Calculated properties

| Formula | Symmetry | System | Functional | Remark | Electron affinity [eV] | lab value |
|---|---|---|---|---|---|---|
| BiSnSbTe<sub>4</sub> | No. 160 | free-standing 2D crystal, 1L | rev-vdW-DF2 | doubtful | 4.45 | - |
| HfTiO<sub>4</sub> (hafnium titanate) | - | slab model of the (001) surface, slab thickness of about 7 Å, indexed in the ordered cell, O atoms nearest the surface replaced with Te | HSE06 | - | 4.26 | - |
| GaSe | - | sheet | PBE | - | 4.00 | - |
| wurtzite indium monoantimonide | - | (10-10)-oriented surface, 7.9 Å thick layer | LDA | - | 4.13 | InSb (zincblende, F-43m): electron affinity 4.6 eV (300 K) |
| AlInPSb | No. 160 | (11-20)-oriented surface, 6.4 Å thick layer | PBEsol | - | 4.80 | - |
| BiAgO<sub>2</sub> | No. 26 | (110)-oriented surface, 10.6 Å thick layer | PBE | - | 2.72 | - |
| AlGaO<sub>3</sub> | No. 148 | (0001)-oriented surface, 17.9 Å thick layer | PBE | - | 3.01 | - |
| cubic gallium mononitride | - | (110)-oriented surface, 8.0 Å thick layer | PBE0@PBE | - | 3.73 | GaN (P63mc): electron affinity 4.1 eV |
| α-MoO3 | Pnma | sheet, 2 layers | r2SCAN+rVV10 | - | 6.87 | MoO3 (Pnma): electron affinity 6.4 eV |
| α-cristobalite-like carbon dioxide | - | (001)-oriented surface, 9.9 Å thick layer | WC | - | 3.60 | - |
| Ag<sub>2</sub>ClBr | No. 166 | (11-20)-oriented surface, 7.9 Å thick layer | HSE06@PBE | - | 4.27 | - |
| AlBN2 | P3m1 | (11-20) surface, 7.1 Å film | r2SCAN+rVV10 | - | 2.31 | - |